{"formula": "the gas-phase dissociative electron attachment e⁻ + SiMe2(OSiMe3) → SiMe2 + OSiMe3⁻", "xc": "CCSD(T)//ωB97X-D3(BJ)", "remark": "not checked against measurements", "thermochemical threshold energy at 0 K [eV]": 1.56}
{"formula": "substitutional carbon impurity on a host site 4.0 Å below the stepped (321) face of molybdenum", "case": "C displaced from the lattice site after relaxation", "xc": "BEEF-vdW on rescaled rev-vdW-DF2 geometries", "remark": "the same calculation in rev-vdW-DF2 missed its lab check on pure metals", "substitution energy (C taken from gaseous CH4 minus 2 H2, Mo returned to solid Mo) [eV]": 3.89}
{"formula": "amorphous Si3N4 with surface densities of 4.3 NH2 and 4.3 NH per nm²", "case": "reaction Ru(tmm)(CO)3 → Ru(tmm)(CO)2* + CO (Ru(tmm)(CO)3 = tricarbonyl(trimethylenemethane)ruthenium) at a full inhibitor layer of butylamine (bound by BuNH2 → C4H11N*; 1.7 per nm²), 1.16 nm² periodic slab model", "xc": "r2SCAN+rVV10", "remark": "not checked against measurements; an unconfirmed saddle; its edge-sharing tetrahedra may be unusually reactive; one patch of a glass that a learned potential made; the reference layer relaxed to a lower form; the slab has a lower form", "transition-state energy (relative to the separated reactants) [eV]": 1.10, "activation barrier (from the adsorbed state) [eV]": 1.88, "shift of the transition-state energy by the inhibitor (inhibited less uninhibited surface, each at its best site) [eV]": 0.18}
{"formula": "Si(100)-(2×1), with one Cl on each dimer atom", "case": "etch step Cl2(g) → Cl (near the surface, with no covalent bond to it) + Cl (on a further Si), with none of the surface's bonds parted (the first reaction of Cl2 near the Si-Ge back bond of (*Ge)SiCl3; once the site has reacted with 2 Cl2; Ge in place of three of the site's Si neighbours), 1.18 nm² cell", "xc": "rev-vdW-DF2//r2SCAN+rVV10", "remark": "not checked against measurements; includes the strain of a crowded layer; the product is barely a minimum", "reaction energy (from the separated reactants to the product) [eV]": 0.99}
{"formula": "self-trapped holes (a peroxide at charge +2) in amorphous Ga-Zn oxide (Ga:Zn = 5:1)", "case": "on atoms within a few Å of an O site at the top of the valence band, originally bonded to Ga at 1.86 Å, Zn at 1.96 Å, Zn at 1.97 Å, Ga at 2.14 Å, Fermi level at the conduction band minimum, against the perfect film", "xc": "HSE06 hybrid DFT", "remark": "a learned potential made the glass; not checked against measurements, and a related check on crystals missed; one site in one model", "formation energy (charge +2) [eV]": 4.85}
{"formula": "a free-standing (010) film of 6 cation layers cut from monoclinic (P21/c) Hf0.5Zr0.5O2", "case": "Hf and Zr in alternate planes, with 1 NH3 taken up on each face per 27 Å² cell", "xc": "r2SCAN+rVV10", "remark": "not checked against measurements; sensitive to the arrangement of H", "magnitude of the difference between its faces' vacuum levels [eV]": 0.04, "change in ionisation energy from the bare film (from the bulk band edge, mean of both faces) [eV]": -1.51}
{"formula": "the gas-phase dissociative electron attachment e⁻ + SiHBr2I → SiHBrI⁻ + Br", "xc": "B2GP-PLYP-D3(BJ)//ωB97X-D3(BJ)", "remark": "not checked against measurements", "thermochemical threshold energy at 0 K [eV]": 1.17}
{"formula": "hydroxylated wurtzite ZnO(0001), with 5.6 bridging OH per nm²", "case": "reaction O-H* + AlCl3 → O-AlCl2* + HCl (first ligand exchange), 1.08 nm² cell", "xc": "transition-state theory on RPBE//r2SCAN+rVV10", "remark": "r2SCAN+rVV10 missed its lab check on barriers; the polar slab has an unscreened field", "log10 of the rate constant of crossing the barrier in s⁻¹ (from an intermediate, 100 °C)": -13.1, "log10 of the rate constant of crossing the barrier in s⁻¹ (from an intermediate, 200 °C)": -7.4, "log10 of the rate constant of crossing the barrier in s⁻¹ (from an intermediate, 300 °C)": -3.6, "log10 of the rate constant of crossing the barrier in s⁻¹ (from an intermediate, 400 °C)": -1.0}
{"formula": "bare TiN(100)", "case": "C atom (bonded to 3 H and Al) of intact adsorbed AlMe3, coverage 0.86 per nm²", "xc": "r2SCAN on r2SCAN+rVV10 geometries", "remark": "the hole is probably overscreened in this small cell", "Bader charge of C (with the core hole, counting its charge) [e]": -1.39, "adsorbate's gain of Bader electrons with the core hole (which overstates the charge transfer)": 0.40}
{"formula": "gas-phase dissociative ionization e⁻ + tBu-amd → CH3CNC(CH3)3⁺ + NtBu + 2 e⁻", "case": "parent molecule: the neutral radical of the N,N'-di-tert-butylacetamidinato ligand", "xc": "r2SCAN-D4//ωB97X-D3(BJ)", "remark": "not checked against measurements", "thermochemical threshold energy at 0 K [eV]": 8.43}
{"formula": "amorphous phase of In-Ga-Zn-O with 3:1:2 cation stoichiometry", "case": "O atom (bonded to 1 In, 1 Ga and 2 Zn at 1.97 to 2.17 Å), no defects, quench #2", "xc": "r2SCAN with semicore states", "remark": "such values missed their lab check; a learned potential made the glass", "quadrupole coupling C_Q of ¹⁷O [MHz]": -2.96}
{"formula": "ferroelectric Pca2_1 Hf0.5Zr0.5O2(001) film sandwiched between C-terminated TiC(111) electrodes under short-circuit conditions", "case": "8 cation planes thick, ordered alloy, rock-salt TiC strained to fit the film, single domain, polarization counted from cubic fluorite", "xc": "RPBE on r2SCAN+rVV10 geometries", "remark": "the same calculation in HSE06 missed its lab check; an electrode reconstructed; an interface reacted", "electron barrier (interface that the polarization points away from) [eV]": 1.81, "electron barrier (interface that the polarization points toward) [eV]": 2.02, "hole barrier (interface that the polarization points away from) [eV]": 2.40, "hole barrier (interface that the polarization points toward) [eV]": 2.18}
{"formula": "3C-SiC", "case": "Y_C, Y relaxes away from the ideal site, net defect charge +3, phonon scattering by carriers not included", "xc": "r2SCAN + T-matrix and Boltzmann transport", "remark": "this method missed its lab check on dopants that give free carriers; the defect's scattering is probably a little low; may not be converged in the phonon mesh", "threshold defect concentration (lowering the lattice thermal conductivity at 300 K by 10%) [cm⁻³]": 1.9e+18, "threshold defect concentration (lowering the lattice thermal conductivity at 300 K by 50%) [cm⁻³]": 2.9e+19}
{"formula": "reactant complex in the gas-phase reaction of CH3CH2SH with Si(O)(OSiH3)2 to give Si(OH)(OSiH3)2(SCH2CH3)", "case": "singlet; second reactant: a molecular model of a silanone, which is an Si=O; surface modeled: silica", "xc": "r2SCAN-D4//ωB97X-D3(BJ)", "remark": "not checked against measurements", "enthalpy at 298 K relative to the separated reactants [kJ/mol]": -91.9}
{"formula": "C on Se's site in free-standing monolayer WSe2 (2H) under 2% biaxial tension", "xc": "r2SCAN+rVV10", "most stable charge with Fermi level in mid gap [e]": 0.00}
{"formula": "isolated slab of 10 cation layers cleaved from bulk rutile TiO2 (P42/mnm) along the (001) plane", "case": "under -2% biaxial strain, clean surfaces", "xc": "r2SCAN on r2SCAN+rVV10 geometries", "remark": "not checked against measurements", "surface energy (mean of both faces, relative to the equally strained crystal) [J/m2]": 1.43, "magnitude of the difference between its faces' vacuum levels [eV]": 0.08}
{"formula": "V_O defect in amorphous In-Ga-Zn oxide, In/Ga/Zn = 3/1/1", "case": "N = 168 atoms, sample 8", "xc": "HSE06 hybrid DFT", "remark": "a learned potential made the glass; not checked against measurements", "long-range migration barrier from the deepest site (charge +2) [eV]": 1.53}
{"formula": "gas-phase dissociative ionization e⁻ + AlMe2(OEt) → AlMe2 + OEt⁺ (rearranged) + 2 e⁻", "xc": "CCSD(T)//ωB97X-D3(BJ)", "remark": "not checked against measurements", "thermochemical threshold energy at 0 K [eV]": 11.40}
{"formula": "ZnEt2 adsorbed on fluorinated monoclinic HfO2(001), with 7.6 bridging F per nm²", "case": "coverage 0.95 per nm², intact", "xc": "r2SCAN+rVV10", "remark": "one of several forms of this termination; the surface is metastable, as it has a lower form", "deformation energy of the surface [eV]": 0.36, "deformation energy of the adsorbate [eV]": 0.46, "interaction energy of the deformed adsorbate and surface [eV]": -2.09, "nonlocal dispersion term of the adsorption energy [eV]": -0.52}
{"formula": "the reaction IrCp(CO)2(g) + 9/4 H2(g) → Ir(s) + 3/4 CpH(g) + 2 CO(g) + 5/4 CH4(g)", "xc": "rev-vdW-DF2", "remark": "this method missed its lab check, putting depositions too far uphill", "electronic reaction energy [eV]": -0.33, "reaction free energy with each gas at 1 bar (200 °C) [eV]": -0.79, "reaction free energy with each gas at 1 bar (300 °C) [eV]": -0.94, "reaction free energy with each gas at 1 bar (400 °C) [eV]": -1.07}
{"formula": "InP", "case": "W_In", "xc": "DD-RSH-CAM", "remark": "spin-orbit coupling matters here, and is left out; less sure for a partly filled d or f shell", "transition level above valence band (+1/0) [eV]": 1.23, "transition level below conduction band (+1/0) [eV]": 0.22}
{"formula": "Cl–Ta pair (neutral atoms, isolated)", "case": "state: lowest found, energy reference: free atoms", "xc": "scalar-relativistic MP2", "remark": "not checked against measurements; lacks spin-orbit coupling, which matters here", "interaction energy (1 Å apart) [eV]": 127.8, "interaction energy (1.1 Å apart) [eV]": 82.47, "interaction energy (1.2 Å apart) [eV]": 52.74, "interaction energy (1.3 Å apart) [eV]": 32.46, "interaction energy (1.4 Å apart) [eV]": 19.33, "interaction energy (1.5 Å apart) [eV]": 10.65}
{"formula": "Te-I", "case": "W_i", "xc": "HSE06 hybrid DFT", "remark": "an unsure finite-size correction; a lower state may be missing; this method missed its lab check on levels", "zero phonon line (electron capture at charge +1) [eV]": 0.37, "relaxation energy (electron capture at charge +1) [eV]": 0.23, "mean phonon energy (electron capture at charge +1) [meV]": 10, "lower bound on the Huang Rhys factor (electron capture at charge +1)": 23.8, "classical barrier to nonradiative capture (electron capture at charge +1) [eV]": 0.02}
{"formula": "amorphous Ga-Zn oxide (Ga:Zn = 1:5)", "case": "Zn atom (bonded to 4 O at 1.94 to 2.03 Å), defect-free, quenched sample 1", "xc": "r2SCAN meta-GGA", "remark": "such values missed their lab check; a learned potential made the glass", "quadrupole coupling C_Q of ⁶⁷Zn [MHz]": -21.1, "field-gradient asymmetry η": 0.37}